Calculated properties

amorphous SiO2 with 4.1 OH per nm², etch step (*O)3SiF + PF3(g) → (*O)2SiF2 + *OPF2 (PF3 breaking the Si-O back bond), at the Si that starts bonded to F at 1.58, O at 1.60, O at 1.61 and O at 1.63 Å, whose 1.63 Å bond breaks, 1.45 nm² cell
functional: transition-state theory on rev-vdW-DF2//r²SCAN+rVV10
remark: r2SCAN+rVV10 missed its lab check on barriers; one patch of a glass that a learned potential made; one site of one small amorphous model; the reference surface relaxed to a lower form; the surface is metastable, as it has a lower form
log10 of the reaction rate per free site in s⁻¹ from the gas phase at 1 Torr and 25 °C: -25.5
log10 of the reaction rate per free site in s⁻¹ from the gas phase at 1 Torr and 250 °C: -14.4
log10 of the reaction rate per free site in s⁻¹ from the gas phase at 1 Torr and 600 °C: -8.2
log₁₀ of the surface reaction rate constant k (s⁻¹) from the adsorbed state at 25 °C: -20.3
log₁₀ of the surface reaction rate constant k (s⁻¹) from the adsorbed state at 250 °C: -7.0
log₁₀ of the surface reaction rate constant k (s⁻¹) from the adsorbed state at 600 °C: 0.2

a-InGaZnO$_{4}$, H atom (of a hydroxyl; nearest O at 0.985 and 1.76 Å; its O has Ga at 1.86 Å (which has 4 O), Zn at 2.04 Å (4 O), Zn at 2.48 Å (5 O)) at interstitial H (charge +1; as a hydroxyl; nearest metals Zn at 2.3 Å, Ga at 2.5 Å, Zn at 2.6 Å, Ga at 2.7 Å and Zn at 3.4 Å)
functional: r²SCAN
remark: such values missed their lab check, which had only other elements; a learned potential made the glass
nuclear quadrupole coupling constant C_Q of ²H: 0.228 MHz
asymmetry parameter η of the electric field gradient tensor: 0.06